First-principles data

| compound | system | theory | remark | energy change ΔE [meV/Å²] | change in the electric potential rise from the lower to the upper vacuum region [V] |
|---|---|---|---|---|---|
| ML SnS2/ML Al2Se3 vdW heterostructure (Al2Se3 in the polar α-In2Se3 phase) | 1×1 cell on a 1×1 polar layer, mismatch taken up by the polar layer, as its dipole flips from pointing away from SnS2 to pointing at it | HSE06-D3(BJ) on r²SCAN+rVV10 geometries | not checked against measurements; rough, as the gap is nearly or fully closed | 0.95 | 4.006 |